Calculated properties

1. non-crystalline InGaZnO4 formed by cooling at 270 kelvin per picosecond, O atom (bonded to 1 In, 1 Ga and 1 Zn; 3.38 Å from the defect) at an O vacancy (charge 0; the missing O was bonded to 2 In, 1 Ga and 1 Zn; nearest metals Ga at 1.5 Å, Zn at 2.2 Å, In at 2.3 Å, In at 2.8 Å and Ga at 3.3 Å): DFT (r2SCAN) (remark: not checked against measurements; a learned potential made the glass; with the core hole its sign may differ) ΔE_B(O 1s, initial state) with respect to the pristine-film O average -0.14 eV, change in the atom's initial-state O 1s binding energy on introducing the defect -0.10 eV